Calculated properties

tetragonal Co₁₂MoNb₂Ta [I4mm] was studied in SOGGA, where its DOS within ~0.4 eV of EF equals 1.026 states/eV per atom. A neutral zinc-site vacancy (13-fold site) in tetragonal HfPdZn₄ [P4/mmm] (24-atom supercell) was studied in r2SCAN+SOC, where its DOS within ~0.4 eV of EF equals 0.479 states/eV per atom.